Relaxed structures from a DFT study of interstitial H at the P core of the perfect 60° dislocation in InP (F-43m)

They can include metastable forms and reference structures, such as a clean host or a free molecule. Learned potentials proposed many of the starting structures, and made any amorphous part.

The defect in the dipole's cell (HIn288P288, charge +3), relaxed in r2SCAN:
577
Lattice="19.6787 -20.5315 -0.9592 23.5939 20.5315 0.4259 0 0 16.707" pbc="T T T"
P 25.757 -0.474 -0.33
P 23.937 -3.849 -0.051
In 19.088 -2.979 -0.055
P 16.741 -3.885 0.049
In 26.351 -2.99 -0.045
P 21.719 -7.259 0.121
P 29.094 -7.185 0.148
In 24.125 -6.409 0.097
P 31.58 -3.567 0.098
In 12.047 -3.257 0.077
P 21.517 -17.536 0.201
In 23.961 -16.647 0.202
P 24.137 -14.086 0.223
In 26.575 -13.244 0.244
P 19.386 -10.69 0.249
P 26.645 -10.664 0.201
In 21.783 -9.82 0.197
In 29.078 -9.792 0.233
In 16.926 -6.438 0.194
In 31.522 -6.22 0.2
In 16.812 -16.701 0.258
P 16.96 -14.148 0.321
In 19.347 -13.249 0.253
In 14.642 -9.91 0.383
P 14.587 -7.379 0.392
In 34.21 -2.894 0.407
P 12.251 -10.731 0.523
In 9.832 -6.588 0.606
P 42.154 -0.474 0.573
In 37.481 0.428 0.608
P 7.423 -7.316 0.735
P 9.776 -4.055 0.73
P 35.008 -0.419 0.689
P 38.005 2.948 0.759
In 5.362 -2.933 0.904
In 33.449 4.054 0.933
In 35.859 7.281 0.878
P 33.441 6.561 0.991
P 6.146 -0.449 1.087
In 1.322 0.464 1.097
P 31.091 3.176 1.065
In 31.023 10.685 1.087
In 8.667 0.428 1.171
P 9.236 2.932 1.198
In 28.665 7.35 1.167
P 28.627 9.879 1.194
P 11.777 6.302 1.293
P 26.316 6.421 1.302
In 14.204 7.238 1.347
P 14.213 9.841 1.271
P 21.488 9.81 1.342
In 16.654 10.682 1.333
In 23.886 10.687 1.301
P 23.953 13.245 1.335
P 16.73 13.26 1.329
In 26.343 14.146 1.281
In 11.797 3.696 1.371
In 26.452 3.876 1.359
P 19.117 6.389 1.396
In 21.526 7.25 1.375
In 19.178 14.092 1.363
P 19.408 16.653 1.427
P 26.554 16.701 1.374
In 21.863 17.54 1.426
P 16.858 2.967 1.483
P 24.109 2.958 1.479
In 19.279 3.83 1.494
P 14.841 -0.529 1.556
In 17.24 0.422 1.645
P 22.168 -0.464 1.749
P 29.317 -0.423 1.724
In 24.536 0.429 1.728
In 22.679 -2.989 2.014
In 31.422 0.852 2.023
P 20.293 -3.852 2.052
P 27.682 -3.804 2.079
In 15.476 -3.023 2.079
In 30.124 -2.894 2.125
P 25.378 -7.245 2.199
In 20.502 -6.406 2.204
In 27.801 -6.379 2.22
P 17.944 -17.584 2.337
In 20.353 -16.663 2.295
P 20.527 -14.106 2.336
In 22.938 -13.231 2.312
P 22.996 -10.667 2.288
P 30.28 -10.71 2.337
In 18.2 -9.832 2.34
In 25.416 -9.817 2.283
P 18.122 -7.279 2.284
P 32.735 -7.156 2.312
P 13.159 -3.929 2.305
In 15.814 -13.271 2.42
In 13.349 -6.475 2.432
P 15.83 -10.734 2.453
In 35.209 -6.386 2.455
P 35.399 -3.81 2.503
In 11.046 -9.908 2.612
In 37.917 -2.996 2.562
P 11.006 -7.386 2.677
P 38.579 -0.492 2.689
In 41.031 0.419 2.669
In 6.284 -6.452 2.847
In 34.051 0.674 2.817
In 8.777 -3.155 2.909
In 36.95 3.908 2.861
P 6.389 -3.908 2.966
P 34.558 3.156 2.999
P 37.016 6.436 2.951
In 32.259 7.369 3.093
P 2.498 -0.435 3.16
In 4.967 0.46 3.176
P 5.488 2.992 3.238
In 29.918 4.043 3.165
P 29.87 6.553 3.242
P 32.22 9.887 3.159
P 9.578 -0.726 3.285
In 7.982 3.811 3.29
P 8.108 6.386 3.293
In 27.446 10.718 3.294
In 13.009 10.758 3.345
P 15.46 6.388 3.449
In 10.563 7.215 3.37
In 25.117 7.275 3.393
P 17.867 9.817 3.426
P 25.07 9.826 3.381
In 20.289 10.668 3.431
P 20.368 13.231 3.448
P 27.484 13.26 3.354
In 22.783 14.108 3.431
P 13.149 2.874 3.459
P 27.646 3.008 3.454
In 15.575 3.815 3.545
P 22.737 6.392 3.465
In 17.889 7.247 3.476
P 23.019 16.665 3.504
In 25.433 17.587 3.471
In 13.592 0.318 3.598
P 20.516 2.966 3.6
In 22.902 3.839 3.555
P 18.517 -0.453 3.772
In 20.909 0.426 3.79
In 28.078 0.498 3.775
P 25.758 -0.472 3.851
P 23.938 -3.846 4.127
In 19.043 -2.973 4.1
In 26.352 -2.988 4.132
P 16.687 -3.872 4.189
P 21.719 -7.256 4.298
P 29.094 -7.188 4.326
In 24.125 -6.406 4.273
P 31.579 -3.568 4.274
P 21.525 -17.539 4.373
In 16.811 -16.7 4.432
In 23.971 -16.66 4.368
P 24.142 -14.097 4.397
In 26.582 -13.259 4.419
In 19.346 -13.246 4.426
P 19.387 -10.688 4.424
P 26.648 -10.676 4.378
In 21.783 -9.817 4.372
In 29.078 -9.796 4.412
In 16.908 -6.422 4.36
In 31.522 -6.221 4.377
P 16.961 -14.149 4.497
In 14.625 -9.873 4.525
P 14.553 -7.334 4.495
In 12.081 -3.141 4.492
P 11.453 -0.681 4.46
In 34.208 -2.894 4.582
P 12.241 -10.71 4.685
P 42.176 -0.476 4.743
In 9.814 -6.633 4.796
In 37.475 0.428 4.78
P 7.405 -7.34 4.919
P 35.005 -0.419 4.863
P 38.005 2.947 4.934
P 9.817 -4.133 4.95
In 35.856 7.298 5.048
In 5.351 -2.945 5.073
In 33.45 4.06 5.108
P 31.093 3.178 5.24
P 33.442 6.568 5.164
P 6.06 -0.457 5.294
In 8.55 0.417 5.315
In 1.357 0.457 5.257
In 28.659 7.342 5.344
In 31.013 10.669 5.265
P 9.219 2.905 5.388
P 14.212 9.836 5.448
P 28.617 9.869 5.371
In 11.791 3.642 5.505
In 26.447 3.872 5.536
P 11.777 6.27 5.468
P 26.31 6.416 5.478
In 14.196 7.231 5.519
P 21.489 9.811 5.518
In 16.653 10.679 5.509
In 23.888 10.687 5.476
P 23.954 13.244 5.51
P 16.731 13.259 5.506
In 19.179 14.092 5.539
In 26.343 14.142 5.455
P 26.548 16.696 5.548
P 19.121 6.395 5.573
In 21.529 7.252 5.551
P 19.414 16.653 5.603
In 21.872 17.54 5.601
P 16.864 2.966 5.658
P 24.104 2.955 5.656
In 19.278 3.837 5.671
P 14.943 -0.532 5.76
In 17.301 0.423 5.842
P 22.14 -0.463 5.919
P 29.321 -0.422 5.899
In 24.516 0.424 5.9
P 20.271 -3.848 6.208
In 22.661 -2.988 6.182
In 31.425 0.856 6.204
P 27.684 -3.803 6.255
In 15.527 -3.014 6.286
In 30.126 -2.894 6.301
P 18.109 -7.275 6.448
P 25.379 -7.243 6.372
In 20.491 -6.402 6.373
In 27.801 -6.378 6.395
P 17.944 -17.587 6.508
In 20.352 -16.662 6.462
P 20.527 -14.105 6.507
In 22.936 -13.229 6.478
P 22.996 -10.666 6.459
P 30.28 -10.724 6.514
In 18.192 -9.829 6.51
In 25.415 -9.815 6.452
P 32.733 -7.162 6.489
P 13.259 -4.045 6.541
In 15.81 -13.258 6.585
P 15.815 -10.716 6.601
In 13.377 -6.57 6.612
In 35.206 -6.389 6.631
P 35.395 -3.813 6.677
In 37.912 -2.998 6.732
In 11.044 -9.93 6.796
In 41.024 0.419 6.827
P 11.01 -7.414 6.864
P 38.574 -0.493 6.858
In 6.272 -6.467 7.026
In 34.054 0.676 6.993
In 36.951 3.912 7.033
P 6.358 -3.923 7.148
In 8.75 -3.217 7.066
P 37.014 6.441 7.119
P 34.559 3.158 7.173
In 29.916 4.039 7.341
In 32.257 7.359 7.27
P 32.216 9.875 7.337
P 2.476 -0.434 7.357
In 4.934 0.47 7.376
P 5.478 2.994 7.424
P 29.866 6.548 7.418
P 9.437 -0.739 7.501
In 7.976 3.794 7.469
P 8.106 6.372 7.478
In 10.564 7.195 7.539
In 27.441 10.711 7.472
In 13.007 10.751 7.521
P 27.473 13.252 7.533
P 13.145 2.899 7.645
P 27.644 3.005 7.629
P 15.459 6.392 7.625
P 22.734 6.39 7.643
In 25.114 7.272 7.571
P 17.867 9.816 7.603
P 25.065 9.822 7.559
In 20.29 10.668 7.608
P 20.369 13.231 7.625
In 22.784 14.107 7.607
In 15.591 3.826 7.718
In 22.899 3.838 7.733
In 17.89 7.248 7.652
P 23.022 16.664 7.683
In 25.44 17.583 7.654
In 13.741 0.41 7.764
P 20.513 2.965 7.778
In 28.075 0.495 7.947
P 18.525 -0.457 7.985
P 25.754 -0.474 8.02
In 20.913 0.427 7.984
P 11.518 -0.845 8.204
P 23.932 -3.848 8.292
In 19.072 -2.975 8.287
In 26.347 -2.99 8.304
In 24.121 -6.408 8.445
P 16.724 -3.883 8.383
P 21.511 -17.533 8.547
In 23.953 -16.638 8.541
P 26.644 -10.664 8.55
In 21.781 -9.819 8.544
P 21.714 -7.258 8.466
P 29.094 -7.188 8.501
In 16.919 -6.436 8.542
P 31.58 -3.568 8.451
In 16.811 -16.701 8.602
P 24.133 -14.08 8.57
In 19.346 -13.249 8.6
In 26.572 -13.242 8.586
P 19.383 -10.691 8.593
In 29.078 -9.796 8.584
In 31.522 -6.221 8.553
P 16.958 -14.148 8.66
In 14.638 -9.91 8.708
P 14.576 -7.377 8.687
In 12.075 -3.338 8.652
In 34.21 -2.894 8.759
P 12.247 -10.731 8.863
P 42.134 -0.475 8.915
In 9.811 -6.66 8.977
P 35.01 -0.419 9.039
In 37.482 0.428 8.955
P 7.4 -7.353 9.097
P 9.773 -4.152 9.141
P 38.005 2.95 9.107
In 35.858 7.281 9.225
In 5.363 -2.954 9.268
In 33.449 4.052 9.284
P 33.441 6.559 9.341
In 1.294 0.471 9.422
P 31.091 3.172 9.415
In 31.01 10.656 9.442
P 6.052 -0.45 9.502
H 11.32 -0.423 9.546
In 28.658 7.337 9.521
P 28.613 9.864 9.549
In 8.523 0.413 9.607
P 9.214 2.892 9.589
P 14.209 9.829 9.626
In 26.341 14.14 9.636
In 11.793 3.641 9.712
In 26.449 3.87 9.712
P 11.773 6.262 9.652
P 26.309 6.414 9.655
In 14.195 7.223 9.7
In 21.523 7.247 9.729
P 21.485 9.807 9.695
In 16.649 10.675 9.686
In 23.883 10.684 9.654
P 23.951 13.242 9.689
P 16.726 13.255 9.682
In 19.173 14.089 9.714
P 26.553 16.695 9.733
P 16.852 2.953 9.839
P 24.106 2.954 9.832
In 19.273 3.825 9.85
P 19.114 6.385 9.75
P 19.4 16.65 9.777
In 21.852 17.537 9.77
P 14.849 -0.54 10
In 17.254 0.408 10.035
P 22.163 -0.467 10.095
P 29.317 -0.425 10.074
In 24.531 0.425 10.077
P 20.295 -3.855 10.389
P 27.68 -3.804 10.429
In 22.68 -2.992 10.361
In 31.424 0.848 10.372
P 25.375 -7.242 10.547
In 15.54 -3.022 10.455
In 30.123 -2.896 10.476
In 20.349 -16.662 10.644
P 22.991 -10.665 10.637
In 25.411 -9.814 10.63
P 18.122 -7.287 10.626
In 20.502 -6.409 10.551
In 27.798 -6.379 10.569
P 17.939 -17.582 10.687
P 20.523 -14.105 10.685
In 22.933 -13.228 10.661
P 30.278 -10.716 10.689
In 18.2 -9.841 10.688
P 32.733 -7.16 10.665
P 13.283 -4.078 10.72
In 15.816 -13.281 10.763
P 15.829 -10.744 10.781
In 13.386 -6.613 10.791
In 35.206 -6.388 10.808
P 35.396 -3.812 10.855
In 37.913 -2.997 10.913
In 11.048 -9.954 10.971
P 11.014 -7.438 11.039
P 38.573 -0.491 11.04
In 41.023 0.421 11.018
In 6.28 -6.466 11.205
In 34.053 0.672 11.168
In 36.951 3.905 11.211
P 6.394 -3.919 11.334
In 8.797 -3.212 11.301
P 37.015 6.433 11.3
P 34.558 3.154 11.351
In 32.257 7.349 11.446
P 2.404 -0.429 11.51
In 4.824 0.506 11.518
In 29.917 4.033 11.517
P 32.216 9.864 11.512
P 5.458 3.011 11.589
In 7.953 3.839 11.641
P 8.095 6.405 11.643
P 29.865 6.541 11.594
In 27.441 10.712 11.649
In 10.557 7.207 11.715
In 25.115 7.272 11.747
P 25.065 9.823 11.735
In 13.007 10.753 11.698
P 27.479 13.255 11.711
P 9.612 -0.785 11.837
P 13.124 2.845 11.847
P 27.644 3.002 11.806
P 15.449 6.371 11.805
P 22.734 6.39 11.819
In 17.882 7.237 11.829
P 17.86 9.807 11.779
In 20.283 10.661 11.784
P 20.359 13.225 11.8
In 22.773 14.102 11.782
In 25.401 17.582 11.814
In 15.574 3.8 11.902
In 22.902 3.838 11.908
P 22.994 16.66 11.853
P 20.517 2.963 11.954
P 18.545 -0.462 12.144
In 13.714 0.35 12.105
In 20.93 0.426 12.149
In 28.078 0.493 12.126
P 25.758 -0.475 12.2
P 16.744 -3.894 12.546
P 23.938 -3.849 12.477
In 19.089 -2.98 12.46
In 26.351 -2.991 12.484
P 21.717 -7.259 12.649
In 24.124 -6.409 12.625
P 31.578 -3.568 12.627
P 21.512 -17.535 12.729
In 23.955 -16.646 12.728
P 26.642 -10.662 12.728
In 21.781 -9.82 12.725
P 29.092 -7.185 12.676
In 16.93 -6.448 12.716
In 31.521 -6.22 12.729
In 16.81 -16.7 12.787
P 16.957 -14.148 12.85
P 24.133 -14.085 12.751
In 19.345 -13.25 12.781
In 26.571 -13.241 12.771
P 19.384 -10.691 12.777
In 29.076 -9.792 12.761
In 14.647 -9.94 12.882
P 14.596 -7.411 12.858
In 12.13 -3.453 12.855
In 34.208 -2.894 12.936
P 11.562 -0.938 12.912
P 12.247 -10.733 13.047
P 42.148 -0.474 13.103
In 37.477 0.427 13.136
In 9.812 -6.715 13.157
P 35.005 -0.419 13.218
P 7.394 -7.371 13.273
P 9.804 -4.217 13.338
P 38.005 2.948 13.288
In 5.304 -2.945 13.404
In 35.857 7.278 13.405
In 33.449 4.051 13.463
P 33.44 6.558 13.521
P 5.914 -0.429 13.604
In 1.317 0.467 13.628
P 31.091 3.172 13.595
In 31.005 10.64 13.617
In 8.322 0.474 13.658
P 9.166 2.913 13.731
In 28.655 7.33 13.696
P 28.608 9.856 13.724
P 11.763 6.27 13.823
P 26.306 6.41 13.831
P 14.208 9.829 13.801
In 23.882 10.684 13.83
In 26.331 14.139 13.806
In 11.752 3.65 13.879
In 26.448 3.867 13.889
P 19.118 6.392 13.927
In 14.19 7.223 13.875
In 21.527 7.25 13.905
P 21.485 9.808 13.872
In 16.649 10.674 13.863
P 23.943 13.241 13.863
P 16.727 13.254 13.859
In 19.174 14.089 13.893
P 26.51 16.695 13.892
P 16.865 2.96 14.017
P 24.105 2.952 14.008
In 19.283 3.836 14.025
P 19.404 16.651 13.957
In 21.859 17.539 13.957
P 14.995 -0.543 14.192
In 17.352 0.43 14.216
P 22.157 -0.467 14.275
P 29.319 -0.424 14.253
In 24.528 0.422 14.255
In 22.677 -2.991 14.542
P 20.291 -3.854 14.575
P 27.682 -3.803 14.609
In 15.597 -3.038 14.633
In 31.425 0.85 14.557
P 25.378 -7.242 14.727
In 20.501 -6.408 14.733
In 27.8 -6.378 14.748
In 30.125 -2.895 14.655
In 20.351 -16.662 14.826
In 22.935 -13.229 14.841
P 22.994 -10.666 14.816
In 25.413 -9.813 14.81
P 18.12 -7.284 14.812
P 32.733 -7.158 14.842
P 17.941 -17.584 14.867
P 20.525 -14.105 14.865
P 30.278 -10.71 14.864
In 18.197 -9.838 14.87
P 13.383 -4.177 14.884
In 15.813 -13.269 14.951
P 15.822 -10.729 14.981
In 13.421 -6.694 14.982
In 35.207 -6.387 14.985
P 35.396 -3.811 15.032
In 37.913 -2.997 15.091
In 11.046 -9.956 15.16
P 11.025 -7.439 15.23
P 11.449 -0.914 15.249
P 38.573 -0.492 15.218
In 41.023 0.42 15.198
In 34.054 0.673 15.349
In 6.256 -6.486 15.372
In 8.658 -3.21 15.377
In 36.951 3.907 15.391
P 6.29 -3.942 15.477
P 34.559 3.156 15.53
P 37.016 6.435 15.48
In 32.256 7.352 15.626
P 9.335 -0.725 15.66
P 2.458 -0.431 15.713
In 29.916 4.036 15.695
P 32.214 9.868 15.692
In 4.907 0.483 15.757
P 5.47 3.004 15.776
In 7.962 3.827 15.82
P 8.098 6.399 15.826
P 29.865 6.545 15.772
In 27.436 10.704 15.826
In 10.556 7.215 15.892
In 25.114 7.27 15.925
P 25.061 9.818 15.912
In 13.007 10.756 15.874
P 27.459 13.244 15.883
P 13.12 2.91 16.008
P 27.644 3.004 15.983
P 15.454 6.385 15.979
P 22.734 6.39 15.996
In 17.887 7.244 16.007
P 17.864 9.813 15.957
In 20.287 10.666 15.962
P 20.365 13.229 15.978
In 22.78 14.106 15.962
P 23.012 16.664 16.037
In 25.426 17.585 16.01
In 13.628 0.408 16.114
P 20.519 2.965 16.131
In 15.585 3.816 16.077
In 22.904 3.839 16.086
P 18.557 -0.459 16.344
In 20.938 0.43 16.34
In 28.078 0.494 16.303
